DFT results

Crystal; Symmetry; Theory; Volume [Å³ per atom]
HfVSi; P4/nmm; DFT-r2SCAN; 15.9